Task: estimate the PBEsol result for AlB2-type ZrB₂ (space group P6/mmm) ((101̄0) biaxial strain, ε = +1%).
Answer: phonon-limited resistivity at 300 K 5.2 μΩ cm
In the lab, unstrained ZrB2 (P6/mmm) shows a resistivity of 9.2 μΩ cm (298 K).